{"formula": "InZn3O4", "sg": "I-42m, tetragonal", "xc": "r2SCAN meta-GGA", "DOS within ~0.2 eV of EF [states/eV per atom]": 0.132}
{"formula": "Ge3C", "sg": "R-3m, rhombohedral", "case": "under biaxial strain of +2.4% in the (0001) plane", "xc": "TM", "DOS within ~0.2 eV of EF [states/eV per atom]": 0.068}